| crystal | space group | measured | functional | remark | incompressibility [GPa] |
|---|---|---|---|---|---|
| Cd3F2Br4 | I4/mmm | - | DFT (PBE) | - | 26 |
| ordered W$_{0.5}$Mo$_{0.5}$O$_{2}$ | Cm, No. 8 | - | PBE+D3(BJ) | - | 106 |
| zinc-blende MgO | - | MgO (periclase, Fm-3m): bulk modulus = 162.2 GPa | r2SCAN meta-GGA | - | 126 |
| lanthanum scandium gallium oxide LaSc$_{2}$GaO$_{6}$ | R3, No. 146 | - | DFT (PBEsol) | - | 164 |
| Li4Ag2PbBi | R3m | - | PET-OMAD-S (machine-learned potential) | - | 44 |
| lutetium aluminum oxide Lu$_{3}$AlO$_{6}$ | Cm, No. 8 | - | MACE-MPA-0 (machine-learned potential) | - | 74 |
| LaYH$_{6}$O$_{6}$ | P$\bar{6}$, No. 174 | - | SevenNet-0 (machine-learned potential) | doubtful: the cell is unstable against strain in DFT | 63 |
| Ag | Fm$\bar{3}$m, No. 225 | bulk modulus = 105 GPa (adiabatic) | SevenNet-l3i5 (machine-learned potential) | - | 93 |